DFT results

With HSE06 hybrid DFT, we obtain for MnS (P63/mmc, #194) (remark: not the ground state) a magnetic moment per atom of 2.08 μ_B/atom.

With DFT-LDA, we obtain for TiSHCl (R3m, #160) (+1.6% biaxial (0001) strain at constant perpendicular cell length) a me* of 1.38 m0.

Calculations on ScCa2TaO6 (Fm-3m, #225) with HSE06 hybrid DFT yield a theoretical band-gap energy of 4.76 eV.

With r2SCAN+rVV10, we obtain for HfZrRuCo (F-43m, #216) a formation enthalpy of -0.55 eV atom⁻¹.

Calculations on Na2AlBO4 (I-4, #82) with r2SCAN meta-GGA yield a formation enthalpy of -2.63 eV atom⁻¹.

With r2SCAN meta-GGA, we obtain for InB3Al4N8 (R3m) a mass density of 4.089 g/cm3, an average nearest-neighbor distance ⟨dNN⟩ of 1.723 angstrom, an a-axis length of 2.967 angstrom, a c lattice constant of 58.67 angstrom and an average nearest-neighbor distance at the 4-coordinate B site of 1.724 angstrom.

With DSH, we obtain for C10Br8 (P21/c, #14) a theoretical band-gap energy of 3.82 eV.

Calculations on Ti3Mo5 (P4/mmm, #123) (under biaxial strain of +2.4% in the (110) plane) with r2SCAN meta-GGA yield an εzz (z normal to the (110) plane) of -2.710 %.

Calculations on SrTiIrAl (F-43m, #216) with DFT (PBEsol) (remark: doubtful: the gap is so narrow that the bands may be inverted) yield a mh* (harmonic average over directions) of 0.439 m0.

With HSE12s, we obtain for Pd2AgCu2In (P-6m2) (at 16 GPa) a density of electronic states g(E) within roughly 0.2 eV on either side of the Fermi level of 0.239 states/eV per atom.

With DFT (PBEsol), we obtain for Tl2SeCl4Br2 (I4/mmm) (+1.5% biaxial strain in the (001) plane) a me* of 0.43 m0.

Calculations on TaCu2 (Fd-3m, #227) (under biaxial strain of +1.6% in the (110) plane) with r2SCAN meta-GGA yield a density of electronic states g(E) within roughly 0.2 eV on either side of the Fermi level of 1.755 states/eV per atom, an elastic strain energy of 4.868 meV atom⁻¹ and an average in-plane stress (tensile positive) of 3.701 GPa.

Calculations on ordered Mg0.5Cd1.5TaPd9 (I4mm, #107) with DFT (PBEsol) yield a density of electronic states g(E) within roughly 0.4 eV on either side of the Fermi level of 0.708 states/eV per atom.

With WC, we obtain for Pb3SSe2 (C2/m) (Immm order) (remark: doubtful: the gap is so narrow that the bands may be crossed or inverted) a theoretical band-gap energy of 0.12 eV.

With DFT (PBEsol), we obtain for CrAlF6 (Fm-3m, #225) a me* of 1.39 m0.

With DFT (PBEsol), we obtain for BaAuAg (C2/m) (-2.25% uniaxial strain along [100]) (remark: doubtful: the cell's symmetry or starting geometry may have kept it from a lower structure) a density of electronic states g(E) within roughly 0.2 eV on either side of the Fermi level of 0.400 states/eV per atom, an elastic strain energy of 2.061 meV atom⁻¹ and a tension-positive uniaxial stress of -1.109 GPa.

With r2SCAN meta-GGA, we obtain for Ba8Cu3Pd3Zn2 (P1) a density of electronic states g(E) within roughly 0.4 eV on either side of the Fermi level of 0.670 states/eV per atom.

Calculations on YPb2 (I41/amd, #141) with DFT-LDA yield a formation enthalpy of -0.27 eV atom⁻¹. In the lab, YPb2 (phase not stated) shows a formation enthalpy of -111.7 kJ/mol, or -0.3859 eV/atom (direct isoperibol calorimetry).

Calculations on BaGa2HfO6 (P4/mmm, #123) with DFT (PBEsol) yield a mh* (harmonic average over directions) of 1.154 m0.

With PET-OMat-S (machine-learned potential), we obtain for TaNb10 (C2/m, #12) (remark: without LO-TO splitting) an ω_max(Γ) of 202 cm⁻¹.

Calculations on Li2BaNb2O7 (I4/mmm, #139) with DFT (PBEsol) yield a mh* (harmonic average over directions) of 1.488 m0.

With DFT (PBEsol), we obtain for Ni7LiCu4 (Pmm2, #25) an a-axis length of 2.461 angstrom, a length of lattice vector b of 7.431 angstrom, a c lattice constant of 7.014 angstrom, a mass density of 8.701 g/cm3 and an average nearest-neighbor distance ⟨dNN⟩ of 2.435 angstrom.

Calculations on Ti2VMoC4 (C2/m, #12) with DFT (PBEsol) yield a density of electronic states g(E) within roughly 0.2 eV on either side of the Fermi level of 0.393 states/eV per atom, an isotropic shear modulus μ (Hill approximation) of 216.9 GPa, a Young's modulus E in the Hill approximation of 526.7 GPa, a VRH Poisson's ratio of 0.214, a longitudinal wave velocity of the polycrystalline aggregate of 9.753 km/s and an aggregate shear-wave velocity VS of 5.883 km/s.

With r2SCAN meta-GGA, we obtain for LiNi5 (R32) an atomic volume of 10.5 Å³/atom.